Within DFT (PBEsol), Pt9CoMn2 in P-3m1 (remark: not the ground state) is found to have a calculated bandgap energy of 0.00 eV.